When tetragonal intermetallic NbZnGa (I4_1/amd, No. 141) is calculated with DFT-PBE, the V/N is 15.9 A^3/atom.